Calculated properties

amorphous phase of In-Ga-Zn-O with 3:2:1 cation stoichiometry, In atom (neighbours O at 2.04, 2.06, 2.20, 2.24 and 2.33 Å; nearest metal In at 2.95 Å), defect-free quenched configuration #8 / HSE06 ΔSCF on r2SCAN geometries (remark: not checked against measurements; a learned potential made the glass) / In 3d chemical shift in binding energy, referenced to the average of all In sites in the defect-free film -0.06 eV